Simulation summary

Crystal & Symmetry & measured & Method & Remark & Result \\
\hline
Y$_{2}$CuZn & P4/mmm & - & r²SCAN & - & number of 4d electrons per yttrium atom in filled states 2.4; occupied Y 4d band center relative to the Fermi level -1.89 eV; number of 3d electrons per copper atom in filled states 9.7; occupied Cu 3d band center relative to the Fermi level -3.09 eV; number of 3d electrons per zinc atom in filled states 9.9; occupied Zn 3d band center relative to the Fermi level -7.32 eV \\
Hf$_{3}$GeO$_{8}$ & I$\bar{4}$2m & - & HSE & - & calculated minimum vertical gap between the valence and conduction bands 6.57 eV; calculated fundamental gap including spin–orbit effects 6.37 eV; calculated direct band gap with SOC 6.49 eV \\
Au$_{4}$HgP$_{10}$ & R3m & - & r²SCAN & - & mean Au Bader volume 22.6 Å³; mean Hg Bader volume 21.6 Å³; mean P Bader volume 17.9 Å³ \\
KMnFeCl6 & P312 & - & r2SCAN+U+rVV10 & - & m$_{e}$* (∥ ab) 23 mₑ; electron m* (∥ c) 45 mₑ \\
MgRuIr6 & P4/mmm & - & r²SCAN & - & absolute value of the nuclear quadrupole coupling constant of ruthenium 8.58 MHz; Ru NQR frequency ν$_{NQR}$ (highest line) 2.57 MHz \\
Y$_{5}$ScAl$_{6}$ & Immm & - & r²SCAN & - & C$_{abs}$/V of a small sphere in water (400–700 nm) 12 μm²/μm³; C$_{abs}$/V of a small sphere in water (700–1350 nm) 3.0 μm²/μm³ \\
C$_{9}$H$_{13}$Cl$_{3}$N$_{2}$O & P$\bar{1}$ & - & HSE & - & calculated minimum vertical gap between the valence and conduction bands 4.22 eV; calculated fundamental gap including spin–orbit effects 4.20 eV \\
Zr2MnRu & P4/mmm & - & r²SCAN & - & average QTAIM charge of Zr 1.25 e; average QTAIM charge of Mn -0.69 e; average QTAIM charge of Ru -1.81 e \\
Mn$_{3}$Cu$_{4}$Ge$_{2}$ & P$\bar{6}$2m & - & r²SCAN & - & mean atomic volume 13 A^3/atom \\
BaMnUO6 & P312 & - & HSE & - & calculated bandgap energy 3.6 eV \\
Y$_{2}$Pd$_{9}$In & P4/mmm & - & r²SCAN & - & mean ε2 over 800–2500 nm (interband only, no Drude term) 28 \\
C18H15NO4 & P-1 & - & r2SCAN+rVV10 & - & splitting of the top two valence bands 0.09 eV \\
TaRh & P4/mmm & TaRh (phase not stated): band gap 0 eV (a metal, no gap) & r²SCAN & - & calculated fundamental gap including spin–orbit effects 0.00 eV \\
La$_{5}$NS$_{4}$ & R$\bar{3}$m & - & r²SCAN & - & visible transmittance T$_{vis}$ at a film thickness of 10 nm 82 %; energy width ΔE of the hyperbolic window 0.00 eV; mean ε2 over 800–2500 nm (interband only, no Drude term) 5.8 \\
Ag$_{3}$Cr(PO$_{4}$)$_{2}$ & C2/m & - & r2SCAN+U & - & electron band mass 0.63 mₑ \\
ZrNiAl & Pnma & - & r²SCAN & - & bare conduction-electron plasma energy E$_{p}$ 3.48 eV; lowest bare plasma energy over all polarisations 2.75 eV; lowest bulk plasmon energy 16.31 eV; −ε′/ε″ (633 nm) 0.12; α$_{s}$ (opaque sample) 42 %; visible transmittance T$_{vis}$ at a film thickness of 10 nm 29 % \\
In$_{2}$SnBi$_{2}$ & C2/m & - & r2SCAN+rVV10 & metallic, and in good metals electrons carry most of the heat & Pugh's ratio B/G 6.00; longitudinal sound velocity 2.55 km s⁻¹; transverse acoustic velocity 0.94 km s⁻¹; Debye sound velocity v$_{D}$ 1.07 km s⁻¹; Debye temperature T$_{D}$ 103 K; amorphous limit of the lattice thermal conductivity 0.26 W/(m K) \\
Na$_{2}$YUTe$_{4}$ & P2/m & - & r2SCAN+rVV10 & - & E$_{form}$ -1.4 eV per atom \\
Tl$_{3}$MnCl$_{6}$ & P$\bar{1}$ & - & r2SCAN+U+rVV10 & - & average QTAIM charge of Tl 0.86 e; average QTAIM charge of Mn 1.46 e; average QTAIM charge of Cl -0.67 e \\
Ca$_{2}$MgCu & Cmcm & - & r²SCAN & - & ε′(633 nm) -9.2; optical dielectric constant (imaginary part, 633 nm) 9.9 \\
Y$_{8}$NTe$_{4}$S$_{3}$ & R$\bar{3}$m & - & r²SCAN & - & average QTAIM charge of Y 1.66 e; average QTAIM charge of N -2.18 e; average QTAIM charge of Te -1.42 e; average QTAIM charge of S -1.80 e \\
TlBiSnS$_{3}$ & P2$_{1}$/m & - & r2SCAN+rVV10 & - & average QTAIM charge of Tl 0.61 e; average QTAIM charge of Bi 1.34 e; average QTAIM charge of Sn 1.04 e; average QTAIM charge of S -1.00 e \\
Sr$_{2}$CdUO$_{6}$ & P2$_{1}$/c & - & r²SCAN & - & distance between the nearest uranium and oxygen atoms 2.08 Å; distance between the nearest cadmium and oxygen atoms 2.30 Å; distance between the nearest strontium and oxygen atoms 2.50 Å \\
FrCmTe$_{4}$ & P4/nbm & - & r2SCAN+rVV10 & - & mean atomic volume 38 A^3/atom \\